Simulation summary

Ba<sub>4</sub>SeS<sub>2</sub>Te (space group Pmmm), +1.5% uniaxial strain along [001]; r2SCAN+D3(BJ)-ATM; volume: 37 A^3/atom
TiIrCoAl (space group F-43m); DFT-LDA; average DOS within approximately ±0.2 eV of the Fermi level: 0.629 states/eV per atom; average v<sub>F</sub>: 2.739 10⁵ m/s; spin polarization near E<sub>F</sub>: 9.69 %; maximum site-projected spin moment: 0.711 μB
NbRh<sub>3</sub>Cd<sub>2</sub> (space group P4/mmm); DFT (r2SCAN); lowest zone-centre optic mode frequency (negative when imaginary): 89.68 1/cm
Ba2AuN (space group R-3m); DFT (PBEsol); elastic constant C<sub>33</sub>: 81.59 GPa; elastic constant C<sub>44</sub>: 25.93 GPa; ν<sub>VRH</sub>: 0.309; polycrystalline longitudinal sound velocity: 3.015 km/s; v<sub>t</sub> (polycrystal): 1.585 km/s; Debye temperature derived from elastic moduli: 175.6 K
AgCuAl<sub>2</sub>O<sub>4</sub> (space group P-6m2), -0.5% biaxial strain in the (0001) plane; PBEsol+U+D3; calculated min. direct gap: 2.555 eV
SnGe<sub>4</sub>Si (space group Cm); DFT (PBEsol); calculated energy band gap: 0.0 eV
Sb<sub>6</sub>S<sub>3</sub>Se<sub>2</sub>Te<sub>4</sub> (space group Cm), at 1.5 GPa; optB88-vdW; volume: 29 A^3/atom
Rb<sub>2</sub>TeBr<sub>4</sub> (space group I4/mmm); hybrid DFT (HSE06); calculated energy band gap: 2.8 eV
Cd<sub>2</sub>Zn<sub>3</sub>O<sub>5</sub> (space group R-3m); DFT (r2SCAN); E<sub>form</sub>: -1.4 eV per atom
Al4N3P (space group Cm), +2.25% shear strain between [010] and [100]; hybrid DFT (HSE06) (remark: without LO-TO splitting); maximum zone-center phonon frequency (no LO-TO splitting): 666 1/cm
InAl<sub>3</sub>P<sub>4</sub> (space group I-42m); DD-RSH-CAM; calculated min. direct gap: 2.426 eV
Rb4Na2PAs (space group P-6m2), on the lattice of K4Na2PAs; DFT (PBEsol) (remark: without LO-TO splitting); maximum zone-center phonon frequency (no LO-TO splitting): 181 1/cm